At the DFT (LDA) level, trigonal Sc$_{2}$Ge$_{2}$Te$_{5}$ (P$\bar{3}$m1) shows a m$_{h}$* (harmonic average over directions) of 0.748 m0.
At the GLLB-SC level, orthorhombic KScHf$_{2}$O$_{6}$ (Amm2) shows a m$_{h}$* (harmonic average over directions) of 2.113 m0.
According to DFT (r2SCAN), tetragonal Pb$_{2}$ZrSnO$_{6}$ (P4mm) has a m$_{h}$* (harmonic average over directions) of 0.996 m0.
At the DFT-PBEsol level, Ga5AlP3As3 (Pmm2) (+1% uniaxial strain along [001]) shows a m$_{h}$* (harmonic average over directions) of 0.168 m0, a strain energy E$_{s}$ of 0.529 meV atom⁻¹ and a uniaxial stress (+ tensile, − compressive) of 0.875 GPa.
According to r²SCAN+rVV10, orthorhombic SrTiO$_{3}$ (strontium titanium oxide) (Imma) (remark: doubtful) has a m$_{h}$* (harmonic average over directions) of 1.381 m0.
At the DFT-PBEsol level, HfSn3O8 (I-42m) (on the lattice of HfZr3O8) (remark: doubtful) shows a m$_{h}$* (harmonic average over directions) of 3.065 m0.
According to DFT-PBEsol, theta-aluminium oxide (+4.5% uniaxial strain along [010], other dimensions held) has a m$_{h}$* (harmonic average over directions) of 5.412 m0.
At the AM05 level, trigonal TiO$_{2}$ (titania) (P3$_{2}$21) (remark: doubtful) shows a m$_{h}$* (harmonic average over directions) of 1.691 m0. When TiO2 (anatase, I41/amd) is measured, the hole mass is 0.8 m_e (298 K).
According to DFT-PBE, rhombohedral Li$_{4}$AgF$_{5}$ (R$\bar{3}$m) (remark: doubtful) has a m$_{h}$* (harmonic average over directions) of 3.784 m0.
At the DFT-PBEsol level, monoclinic ZnSiS$_{3}$ (Cc) (+3% uniaxial strain along [001], other dimensions held) (remark: doubtful) shows a m$_{h}$* (harmonic average over directions) of 1.487 m0.
At the PBE+D3(BJ) level, trigonal WMoSe$_{2}$Te$_{2}$ (P3m1) (+2.25% biaxial strain in the (0001) plane, other dimensions held) shows a m$_{h}$* (harmonic average over directions) of 0.914 m0, a strain energy E$_{s}$ of 12.61 meV atom⁻¹ and a ⟨σ$_{∥}$⟩ (tension positive) of 4.016 GPa.
At the DFT-PBE level, rhombohedral CdZnPbGeO$_{6}$ (R3) (remark: doubtful) shows a m$_{h}$* (harmonic average over directions) of 2.287 m0.
According to vdW-DF-cx, rhombohedral Mg$_{2}$Zn$_{3}$O$_{5}$ (R3m) (-3% uniaxial strain along [0001], other dimensions held) has a m$_{h}$* (harmonic average over directions) of 0.819 m0.
At the GLLB-SC level, orthorhombic GeSi$_{2}$O$_{6}$ (C222) (remark: doubtful) shows a m$_{h}$* (harmonic average over directions) of 3.209 m0.
At the DFT (r2SCAN) level, monoclinic soda ash (remark: doubtful) shows a m$_{h}$* (harmonic average over directions) of 2.997 m0.
At the DFT-PBEsol level, monoclinic TiSiO$_{4}$ (titanium orthosilicate) (C2/m) (+3% uniaxial strain along [010], other dimensions held) shows a m$_{h}$* (harmonic average over directions) of 2.044 m0, a strain energy E$_{s}$ of 9.486 meV atom⁻¹ and a uniaxial stress (+ tensile, − compressive) of 10.30 GPa.
At the DFT-PBE level, tetragonal LuNaSSe (I4$_{1}$md) (+1.5% uniaxial strain along [110], other dimensions held) shows a m$_{h}$* (harmonic average over directions) of 0.536 m0, a strain energy E$_{s}$ of 1.668 meV atom⁻¹ and a uniaxial stress (+ tensile, − compressive) of 1.523 GPa.
At the DFT-PBE level, orthorhombic VTaO$_{4}$ (Cmc2$_{1}$) (remark: doubtful) shows a m$_{h}$* (harmonic average over directions) of 3.082 m0.
At the DFT (LDA) level, magnesium metagermanate ilmenite (remark: doubtful) shows a m$_{h}$* (harmonic average over directions) of 1.992 m0.
According to PBEsol+D3(BJ), monoclinic HgZnS$_{2}$ (Cm) has a m$_{h}$* (harmonic average over directions) of 0.264 m0.
According to PW91, a 2D sheet of CPH$_{6}$F has a m$_{h}$* (harmonic average over directions) of 3.221 m0.
At the GFN1-xTB (tight binding) level, trigonal WMo$_{3}$S$_{3}$Se$_{5}$ (P3m1) (+1.6% biaxial strain in the (0001) plane) shows a m$_{h}$* (harmonic average over directions) of 1.173 m0, a strain energy E$_{s}$ of 5.191 meV atom⁻¹ and a ⟨σ$_{∥}$⟩ (tension positive) of 2.680 GPa.
According to DFT-PBE, tetragonal ScLuAl$_{2}$O$_{6}$ (P4/mmm) has a m$_{h}$* (harmonic average over directions) of 0.697 m0.
At the DFT (r2SCAN) level, tetragonal WSe$_{3}$ (tungsten triselenide) (P$\bar{4}$2$_{1}$m) shows a m$_{h}$* (harmonic average over directions) of 1.558 m0.
According to PBE+D3(BJ), rhombohedral Cs$_{4}$MgAs$_{2}$Cl$_{12}$ (R$\bar{3}$m) (+1% biaxial strain in the (10-10) plane) (remark: doubtful) has a m$_{h}$* (harmonic average over directions) of 1.930 m0.
According to DFT-PBE, orthorhombic Rb$_{2}$TaNbO$_{6}$ (Pmm2) (remark: doubtful) has a m$_{h}$* (harmonic average over directions) of 1.644 m0.
According to LDA+SOC, B1 sodium bromide (at 1.5 GPa) has a m$_{h}$* (harmonic average over directions) of 0.829 m0.
According to DFT (r2SCAN), rhombohedral BAlAsSb (R3m) has a m$_{h}$* (harmonic average over directions) of 0.207 m0.
According to DFT-PBEsol, hexagonal InAlO$_{3}$ (P6$_{3}$/mmc) (-1.5% biaxial strain in the (0001) plane) has a m$_{h}$* (harmonic average over directions) of 1.549 m0, a strain energy E$_{s}$ of 5.735 meV atom⁻¹ and a ⟨σ$_{∥}$⟩ (tension positive) of -5.533 GPa.
According to rev-vdW-DF2, tetragonal ZnGeO$_{2}$ (P4/nmm) (on the lattice of SnGeO2) has a m$_{h}$* (harmonic average over directions) of 1.012 m0.
At the DFT (r2SCAN) level, orthorhombic GeF$_{2}$ (germanium(II) fluoride) (P2$_{1}$2$_{1}$2$_{1}$) shows a m$_{h}$* (harmonic average over directions) of 1.653 m0.
According to DFT-PBE, rhombohedral SbNi$_{2}$AlO$_{6}$ (R3) (+2% biaxial strain in the (0001) plane) (remark: doubtful) has a m$_{h}$* (harmonic average over directions) of 6.223 m0.